First-principles data

Ba₄As₂Te (I4̄2d, tetragonal), light: 638, lifetime: 1, gap: HSE06, bands: semilocal / HSE06, with r2SCAN's spin-orbit correction / theoretical band-gap energy (Eg) in the PV cell: 1.66 eV